DFT results

Calculations on P on Si's site near the interface of SiO2 on Si(001) (model 3) (1.5 Å from interface 2 in a-SiO2, coordinated by 4 O) with HSE06 (remark: one site in one model; one charge is only metastable; includes a wider rearrangement of the stack; this method missed its lab check) yield an energy of the +1/0 charge transition level above the valence-band maximum of silicon of 1.53 eV, a (+1/0) charge transition level below the CBM of Si of -0.41 eV, an ε(+1/0) − E_VBM, a-SiO2 of 5.59 eV and an E_C − E_t (+1/0, a-SiO2) of 1.88 eV.